Computed values

According to PBEsol, monoclinic Cu<sub>2</sub>InAlO<sub>4</sub> (space group C2/m) (remark: doubtful) has a hole mass (harmonic mean over directions) of 2.954 m_e. According to r2SCAN, rhombohedral CdZnGe<sub>2</sub>O<sub>6</sub> (space group R3) (remark: doubtful) has a hole mass (harmonic mean over directions) of 2.514 m_e. At the PBE+D3(BJ) level, a sheet of YInSSe2 (space group R3m) (1 layer) shows a hole mass (harmonic mean over directions) of 0.420 m_e. At the r2SCAN+D3(BJ) level, a sheet of AgP2SbSe6 (space group C2) (2 layers) shows a hole mass (harmonic mean over directions) of 1.024 m_e. At the r2SCAN+rVV10 level, rhombohedral Tl<sub>2</sub>O (space group R-3m) shows a hole mass (harmonic mean over directions) of 0.203 m_e. At the optB88-vdW level, a freestanding sheet of monoclinic Zr<sub>2</sub>SnPtS<sub>8</sub> (space group C2/m) (2-layer-thick film) shows a hole mass (harmonic mean over directions) of 1.803 m_e. According to PBEsol+D3(BJ), Al4GaInAs6 (space group C222) has a hole mass (harmonic mean over directions) of 0.197 m_e and an energy of mixing from GaAl2As3 and InAl2As3 in the I-4m2 structure of 0.181 meV/atom. At the GFN1-xTB (tight binding) level, monoclinic SnSi<sub>5</sub>Ge<sub>6</sub> (space group Pm) (remark: doubtful: the gap is so narrow that the bands may be inverted) shows a hole mass (harmonic mean over directions) of 0.159 m_e. According to LDA, YSc3Si6N8O6 (space group Cm) has a hole mass (harmonic mean over directions) of 1.625 m_e. According to PBEsol, monoclinic MgZnCd<sub>3</sub>O<sub>5</sub> (space group Cm) (remark: doubtful: the gap is so narrow that the bands may be inverted) has a hole mass (harmonic mean over directions) of 0.193 m_e. According to revPBE, tetragonal Hf<sub>2</sub>ZrSnO<sub>8</sub> (space group I-42m) has a hole mass (harmonic mean over directions) of 1.532 m_e. According to LDA, monoclinic CdMgMo<sub>2</sub>O<sub>8</sub> (space group P2) (remark: doubtful) has a hole mass (harmonic mean over directions) of 1.630 m_e.